Simulation summary

r2SCAN on r2SCAN+rVV10 geometries run on adsorbate-free W (110) facet, O atom (bonded to 3 W of the surface; one of 2 alike) of reacted O2 (split into 2 × O (on W)), coverage 0.88 per nm² (remark: other products may be lower) finished: ground-state Bader charge of O = -1.14 e, atoms-in-molecules (AIM) charge on O with the core vacancy present and its charge counted = -0.77 e, increase in the adsorbate's Bader electron population with the core hole (an overestimate of the charge transfer) = 0.65
PBE0-D3(BJ)/SMD//B3LYP-D4 run on Ge–Ge bond oxidation in GeH2(GeH3)-GeH3 (a germanium cluster model) by Cl2 in aqueous solution, 3 further explicit waters, etchant at 1 mol/L, one-step oxidation (remark: this method missed its lab check) finished: complexation free energy at 25 °C (reactant complex minus separated reactants) = 27.6 kJ/mol, Gibbs energy of the transition state relative to the separated reactants (2 Ge-Cl bonds form, Ge-Ge breaks and Cl-Cl breaks, 25 °C) = 72.9 kJ/mol, G(product complex) − G(separated reactants) at 25 °C = -257.2 kJ/mol